Calculated properties

* magnesium incorporated at one lattice site of the aluminum plane that terminates the (001) surface of theta-phase CuAl2: RPBE on rescaled rev-vdW-DF2 geometries (remark: the same calculation in rev-vdW-DF2 missed its lab check on pure metals; run without spin, though it may be magnetic) substitution energy (Mg taken from solid Mg, Al returned to solid Al) -0.21 eV, segregation energy (from the like site 4.7 Å deep, negative if this site is favored) -0.26 eV
* a-InGaZnO (In:Ga:Zn = 4:1:1), O atom (bonded to 3 In; 3.93 Å from the defect) at interstitial H (charge +1; as a hydroxyl; nearest metals In at 2.7 Å, In at 2.7 Å, In at 2.8 Å, In at 3.0 Å and In at 3.1 Å): HSE06 on r2SCAN geometries (remark: such values missed their lab check; a learned potential made the glass; the structure isn't a minimum in HSE06; includes a lasting rearrangement of the glass) quadrupole coupling C_Q of ¹⁷O 5.78 MHz
* N vacancy near the interface of Si3N4 deposited on the polar faces of GaN, interface 1, GaN (0001) (Ga face)/amorphous Si3N4, d = 3.4 Å into the Si3N4, site bonded to 3 Si atoms: r2SCAN (remark: one site in one model; one charge is only metastable; the same calculation in HSE06 missed its lab check) transition level above valence band of GaN (0/-1) 2.64 eV
* the gas-phase reaction ZrCl4 + H2O → ZrCl3(OH) + HCl: transition-state theory on r2SCAN-D4//PBE0-D3(BJ) (remark: not checked against measurements; the saddle lies below the separated products; the barrier from the reactants' complex may be much higher) log10 of the rate per molecule in s⁻¹ under 100 Pa of the co-reactant (200 °C) 2.4, log10 of the rate per molecule in s⁻¹ under 100 Pa of the co-reactant (300 °C) 2.6, log10 of the rate per molecule in s⁻¹ under 100 Pa of the co-reactant (400 °C) 2.8
* wurtzite AlN co-doped with Mg (12.5% of cation sites) and Si (12.5% of cation sites), zero stress, one Al36Mg6Si6N48 special quasirandom structure (SQS): LDA longitudinal sound speed along c at open circuit 10.62 km/s
* C on O's site with added H near the interface of amorphous SiO2 on amorphous InGaZnO4 (model 2), 1.7 Å into the amorphous SiO2 from interface 1: r2SCAN (remark: one site in one model; one charge is only metastable; the same calculation in HSE06 missed its lab check) transition level above valence band of amorphous InGaZnO4 (+1/0) 1.86 eV
* rock-salt YP: PBEsol + Boltzmann transport with electron-phonon scattering (remark: the same calculation in r2SCAN missed its lab check) phonon-limited resistivity at 295 K 19.4 μΩ cm, electron mean free path at 295 K, as ρλ over the phonon-limited resistivity 27.9 nm
* MgIn [P4/mmm]: r2SCAN + Boltzmann transport (remark: this method missed its lab check) phonon-limited resistivity at 673 K (along a) 11.6 μΩ cm, phonon-limited resistivity at 673 K (along c) 14.1 μΩ cm, phonon-limited resistivity at 673 K (averaged over directions) 12.3 μΩ cm
* SiH3Br adsorbed on Si-terminated ZrSi2(021) (axes c < a < b): optB88-vdW//rev-vdW-DF2 (remark: the same calculation in rev-vdW-DF2 missed its lab check on binding energies) harmonic free energy of adsorption at 10 Pa (200 °C) 0.65 eV, harmonic free energy of adsorption at 10 Pa (300 °C) 0.88 eV, harmonic free energy of adsorption at 10 Pa (400 °C) 1.12 eV
* clean Ru(0001), reaction Me* + H* → CH4 (ligand's removal by adsorbed hydrogen; following CH4 → Me* + H*), A = 1.01 nm² per surface cell: transition-state theory on RPBE//r2SCAN+rVV10 (remark: not checked against measurements) log10 of the rate constant of crossing the barrier in s⁻¹ (100 °C) 1.9, log10 of the rate constant of crossing the barrier in s⁻¹ (200 °C) 4.6, log10 of the rate constant of crossing the barrier in s⁻¹ (300 °C) 6.4, log10 of the rate constant of crossing the barrier in s⁻¹ (400 °C) 7.6
* NdScO3 (hexagonal, 4H polytype), vanishing stress tensor: r2SCAN+rVV10 (remark: not checked against measurements; the 4H hexagonal cell's phonons weren't tested) energy relative to the perovskite phase 672.2 meV per formula unit
* the reaction SiO* → O* + Si* on Mo(110) precovered with 10.7 O per nm², 1.12 nm² cell: rev-vdW-DF2 (remark: this method missed its lab check on clean surfaces' barriers; the layer has a lower arrangement that the search missed; the saddle has no imaginary mode on a rigid slab; the layer rearranges into a higher form than its reference, and a lower one may exist; any barrier to entering the layer is left out) energy of the transition state relative to the gas-phase reactant -2.07 eV
* free-standing (001) slab of polar orthorhombic (Pca21) ZrO2 with 3 cation layers, c-axis polarization, per 27 Å² cell: 1 extra F⁻ on the positive side, 1 F in place of O on the negative side: one-shot HSE06 on r2SCAN+rVV10 orbitals and geometries (remark: this method missed its lab check; the k-mesh can miss a band edge) ionisation energy (from the bulk band edge, polarization's positive face) 7.49 eV, ionisation energy (from the bulk band edge, polarization's negative face) 8.86 eV
* a-InGaZnO (In:Ga:Zn = 1:1:2), Zn atom (neighbours O at 1.93, 1.98, 2.00 and 2.02 Å; nearest metal In at 2.99 Å; 2.81 Å from the defect) at interstitial H (charge +1; as a hydroxyl; nearest metals Zn at 2.6 Å, In at 2.6 Å, In at 2.8 Å, Zn at 2.8 Å and Ga at 3.0 Å): LAK on r2SCAN geometries (remark: such values missed their lab check; a learned potential made the glass) quadrupole coupling C_Q of ⁶⁷Zn 27.8 MHz, field-gradient asymmetry η 0.30
* free-standing (001) slab of polar orthorhombic (Pca21) Hf0.5Zr0.5O2 with 4 cation layers, c-axis polarization, plane-by-plane Hf/Zr alternation, 1×2 surface supercell, 1 extra O²⁻ on the positive surface and as many missing from the negative surface per 53 Å²: r2SCAN+rVV10 (remark: not checked against measurements; it may have no barrier to the lower form; only metastable; the k-mesh can miss a band edge) electron affinity (from the bulk band edge, polarization's positive face) 3.84 eV, electron affinity (from the bulk band edge, polarization's negative face) 3.12 eV
* low-density amorphous InGaZnO4 (5.53 g/cm³), In atom (with a share of the trapped electrons; neighbours O at 2.16, 2.19 and 2.21 Å; nearest metal Zn at 2.99 Å; 2.16 Å from the defect) at an O vacancy holding one H (charge -1; as H on metal; the missing O was bonded to 1 In, 1 Ga and 2 Zn; nearest metals Ga at 1.9 Å, Zn at 2.0 Å, In at 2.2 Å, Zn at 2.7 Å and Ga at 3.5 Å): r2SCAN (remark: such values missed their lab check, which had only other elements; a learned potential made the glass; it may ionize in a larger cell; metals trap two of the electrons, and in HSE06 such forms are almost never as stable as charge +1) quadrupole coupling C_Q of ¹¹⁵In -162 MHz, field-gradient asymmetry η 0.80